Computed values

Compound & Space group & Case & Functional & Computed energy gap [eV] \\
\hline
UO$_2$Br & No. 63 & free-standing 2D crystal, 1-layer & HSE06+D3(BJ) & 2.39 \\
Cu$_2$RhSe$_4$ & No. 10 & - & HSE & 0.00 \\
Cs$_2$NaScH$_6$ & - & (110) thin film, thickness ≈ 9 Å & GGA-PBEsol & 2.46 \\
PtCuAl & - & (110) film, about 8 Å thick & HSE & 0.00 \\